Computed values

TaC/Al0.75Y0.25N/TaC stack in short circuit ((0001)-oriented wurtzite film, Ta-terminated (111) electrodes), film thickness 8 cation layers, ordered zigzag chains of the minor cation, B1-TaC constrained to the film's in-plane lattice, abrupt junctions, one domain, polarization towards the junction considered by r2SCAN+rVV10 (remark: not checked against measurements; the electrode is strained by up to 6.2%) => areal density of Y(film)–Ta(electrode) contacts 8.1 per nm², shortest contact distance between film Y and electrode Ta atoms 3.25 Å, mean separation of film Y and electrode Ta atoms in contact across the interface 3.26 Å